Computed values

The ligand transfer F* + NbCl5 → Cl* + NbFCl4, which hands Cl to a top In atom (originally bonded to 6 F) on InF3(01-12) (1.17 nm² cell) was studied in r2SCAN+rVV10, where its Cl-In distance of the newly formed bond in the product equals 2.55 Å.